Formula	Symmetry	Case	Method	Remark	Ballistic conductance per unit width for a Fermi level shift of -0.2 eV [G₀/nm]	Ballistic conductance per unit width for a Fermi level shift of -0.1 eV [G₀/nm]	Ballistic conductance per unit width for a Fermi level shift of +0.1 eV [G₀/nm]	Ballistic conductance per unit width for a Fermi level shift of +0.2 eV [G₀/nm]
W	Im-3m	free-standing 1.11 nm thick (100) film, 7 atomic layers, 300 K, current along [001]	PBEsol on rescaled r2SCAN geometries	not checked against measurements; the relaxation wasn't fully converged; functionals differ widely on its moments	10.7	12.0	14.4	14.5
NbAs	I41md	free-standing 1.77 nm thick (001) film, 12 atomic layers, unlike faces with the top one Nb-terminated, with 8.3 H atoms/nm² adsorbed in an ordered layer on the top face, 300 K, current along the less conductive in-plane <100> axis	RPBE on rescaled r2SCAN geometries	not checked against measurements; functionals differ widely on its moments	7.57	6.91	4.13	2.94
TiN	No. 225	freestanding 0.64-nm-thick (100)-oriented thin film, conduction along [001] at 300 K, 3 atomic planes thick	PBEsol on rescaled r2SCAN geometries	not checked against measurements	8.91	8.98	8.97	9.14
Ru	No. 194	freestanding 2.35-nm-thick (10-10)-oriented thin film, thickness 20 atomic layers, two Ru-terminated surfaces, each cut 0.78 Å above the underlying layer, T = 300 K, I ∥ [1-210]	RPBE on rescaled r2SCAN geometries	not checked against measurements; functionals differ widely on its moments	38.2	37.7	37.1	39.6